Computed values

Q: What does r2SCAN give for NaY2AgS4 (No. 74)?
A: The mh* along c is 0.46 m_e, the effective mass of holes in the a direction is 0.98 m_e and the mh* (∥ b) is 1.0 m_e.

Q: What does r2SCAN give for LaMgCoGa2 (No. 123)?
A: The occupation n_5d per La atom is 2.6, the normalized first moment of the occupied La 5d projected density of states about EF is -2.14 eV, the occupation n_4f per La atom is 0.1, the normalized first moment of the occupied La 4f projected density of states about EF is -1.56 eV, the occupation n_3d per Co atom is 8.1 and the normalized first moment of the occupied Co 3d projected density of states about EF is -2.14 eV.

Task: estimate the HSE06 result for RaEuAgS3 (No. 12).
Answer: theoretical band gap Eg 0.18 eV

Task: estimate the r2SCAN+rVV10 result for KCmSe2 (No. 166).
Answer: average QTAIM charge of K 0.80 e, mean net Bader charge per curium atom 1.78 e and average QTAIM charge of Se -1.29 e

Q: What does HSE06 give for Y2BiO5 (No. 14)?
A: The theoretical band gap in the presence of spin-orbit coupling is 0.00 eV.

Task: estimate the r2SCAN+rVV10 shifted to the HSE06 gap result for Cs3TiTe3 (No. 12).
Answer: theoretical energy difference ΔE (absorption onset minus band gap) 0.13 eV, photon energy at which the direct absorption coefficient reaches 10 μm⁻¹ 3.20 eV, optical absorption coefficient for vertical transitions at a wavelength of 589 nm 2.7 per μm and ideal solar cell efficiency η (thickness L = 0.5 μm, direct absorption) 18.9 %

Task: estimate the HSE06 result for CsAgFe2Br8 (No. 147).
Answer: maximum absolute local magnetic moment on Fe (atomic-sphere integration) 3.92 Bohr magnetons and maximum absolute local magnetic moment on Br (atomic-sphere integration) 0.14 Bohr magnetons

Task: estimate the r2SCAN result for Ca2PtRhO6 (No. 12).
Answer: magnetic moment per atom 0.00 Bohr magnetons per atom

Task: estimate the r2SCAN+rVV10 result for Ba7BiSe5 (No. 63).
Answer: occupation n_5p per Ba atom 6.0, normalized first moment of the occupied Ba 5p projected density of states about EF -14.36 eV, occupation n_6s per Bi atom 1.8, normalized first moment of the occupied Bi 6s projected density of states about EF -10.10 eV, occupation n_6p per Bi atom 4.9 and normalized first moment of the occupied Bi 6p projected density of states about EF -1.61 eV

Task: estimate the r2SCAN result for Pt6InSb (No. 123).
Answer: occupation n_5s per Sb atom 1.7, normalized first moment of the occupied Sb 5s projected density of states about EF -10.44 eV, occupation n_5p per Sb atom 2.9 and normalized first moment of the occupied Sb 5p projected density of states about EF -6.11 eV

Task: estimate the r2SCAN result for CaMnAl4 (No. 51).
Answer: E_f -0.24 eV per atom

Q: What does r2SCAN give for Ba2CdSi2O7 (No. 113)?
A: The effective mass of conduction electrons within the a–b plane is 0.45 m_e and the electron effective mass along c is 0.60 m_e.

Task: estimate the r2SCAN+rVV10 result for Ba2HgThS5 (Cmc21).
Answer: Hg–S nearest-neighbor distance 2.44 Å, Th–S nearest-neighbor distance 2.71 Å and Ba–S nearest-neighbor distance 3.10 Å

Task: estimate the r2SCAN result for Ca2Ga3Al2 (No. 12).
Answer: imaginary dielectric function ε2 (interband only) at 3 eV 18 and imaginary dielectric function ε2 (interband only) at 5 eV 5.4

Task: estimate the r2SCAN result for MgRh3Ir2 (C2/m).
Answer: electric field gradient (EFG) Vzz at magnesium nuclei 1.15 ×10²¹ V/m², (Vxx − Vyy)/Vzz at the Mg site 0.34, magnitude of the Mg quadrupole coupling constant 5.52 MHz and highest Mg NQR frequency 1.62 MHz

Q: What does r2SCAN+rVV10 give for Fr5AgSb2 (No. 166)?
A: The energy spacing of the two uppermost valence bands is 0.28 eV.

Q: What does r2SCAN give for NaBa6 (No. 2)?
A: The E_f is 0.00 eV per atom.

Task: estimate the r2SCAN result for Ti3Ni12Si (No. 123).
Answer: bare plasma frequency ωpl 1.94 eV, rms electron group velocity at EF 3.84 ×10⁵ m/s, bulk resistivity × electron mean free path 52.2 ×10⁻¹⁶ Ω m², lowest Drude plasma frequency 1.20 eV, ħω_p (max) 2.22 eV and ρλ product along the best axis 39.0 ×10⁻¹⁶ Ω m²

Q: What does r2SCAN+rVV10 give for Cs2PtI2Br4 (No. 139)?
A: The average QTAIM charge of Cs is 0.84 e, the average QTAIM charge of Pt is 0.50 e, the average QTAIM charge of I is -0.25 e and the average QTAIM charge of Br is -0.42 e.

Task: estimate the r2SCAN+U result for Ag3MnBr2F6 (No. 12).
Answer: occupation n_4d per Ag atom 9.8, normalized first moment of the occupied Ag 4d projected density of states about EF -2.24 eV, occupation n_3d per Mn atom 4.6, normalized first moment of the occupied Mn 3d projected density of states about EF -5.03 eV, occupation n_4p per Br atom 5.3 and normalized first moment of the occupied Br 4p projected density of states about EF -2.49 eV

Task: estimate the r2SCAN+rVV10 result for C8H12S2 (Cmce).
Answer: theoretical minimum direct band gap 3.35 eV

Task: estimate the r2SCAN result for Mg3TaPt4 (No. 123).
Answer: N(EF) including spin-orbit coupling 0.36 per eV per atom and spin-orbit-corrected cohesive energy E_coh 4.97 eV per atom

Task: estimate the r2SCAN result for the 151Eu nuclear gamma resonance (NGR) spectrum of EuY3(PO4)4 (No. 8).
Answer: δIS (Eu, rel. to EuF3) 2.0 mm/s

Task: estimate the r2SCAN result for Ra2LaPtO6 (No. 225).
Answer: E_f -2.37 eV per atom

Q: What does HSE06 give for CoTi4Te8 (No. 12)?
A: The theoretical band gap Eg is 0.00 eV.

Task: estimate the r2SCAN result for Zr3Pd4Sb4 (I-42m).
Answer: modulus of rigidity (G) 45.9 GPa, elastic modulus (E) 121 GPa, Poisson's ratio ν 0.32, density 7.81 g/cm³, K 111 GPa and universal anisotropy 0.17

Task: estimate the r2SCAN+rVV10 result for CsSrSmBr6 (No. 163).
Answer: cell volume per atom 42.0 Å³ per atom

Q: What does r2SCAN give for NbRuPd (Cmcm)?
A: The magnitude of the Ru quadrupole coupling constant is 61.8 MHz, the highest Ru NQR frequency is 17.7 MHz, the electric field gradient (EFG) Vzz at palladium nuclei is 5.94 ×10²¹ V/m², the (Vxx − Vyy)/Vzz at the Pd site is 0.18, the magnitude of the Pd quadrupole coupling constant is 94.8 MHz and the highest Pd NQR frequency is 28.3 MHz.

Q: What does r2SCAN give for AlPO4-31?
A: The average QTAIM charge of Al is 2.61 e, the average QTAIM charge of P is 3.95 e and the average QTAIM charge of O is -1.64 e.

Q: What does r2SCAN give for MnNiAl12 (No. 38)?
A: The magnitude of the Ni quadrupole coupling constant is 2.59 MHz and the highest Ni NQR frequency is 1.44 MHz.

Task: estimate the r2SCAN result for LaRhIrSi2 (No. 119).
Answer: average atomic basin volume of lanthanum from Bader analysis 20.1 Å^3, average atomic basin volume of rhodium from Bader analysis 18.4 Å^3, average atomic basin volume of iridium from Bader analysis 22.1 Å^3 and average atomic basin volume of silicon from Bader analysis 13.8 Å^3

Q: What does r2SCAN give for Y2GaS (No. 63)?
A: The bulk modulus B0 is 84 GPa.